At the PBEsol ΔSCF on r²SCAN+rVV10 geometries level, a surface Al atom (bonded to 3 N, and to F of the adsorbate; 1.7 Å below the adsorbate-free surface's top heavy atom) beside reacted CF2 (split into C (on Al and N) and 2 × F (on Al)) on AlN(0001) with 0.75 F per top-layer Al atom (surface concentration Γ = 1.00 nm⁻²) (remark: its lab check passed, but had no case like this; the slab has an unscreened polarization field; the slab's own field lowers the top's lines by roughly 0.55 eV against the substrate's; other products may be lower) shows a XPS chemical shift of Al 2p3/2 from the substrate component of -0.08 eV.